Simulation summary

r2SCAN+rVV10 gives a surface Si atom (bonded to 4 Ni and Si, and to N of the adsorbate; level with the adsorbate-free surface's top heavy atom) beside intact adsorbed HNEt2 on bare NiSi (010) substrate (Pnma axes, b < a, c) (coverage 0.89 per nm²) (remark: the thin slab distorts; the surface is metastable, as it has a lower form) a minimum Si–Ni bond length of 2.24 Å, a maximum Si–Ni bond length of 2.41 Å, a bonded Si–Si distance of 2.47 Å and a d(Si–N_ads) of 1.95 Å.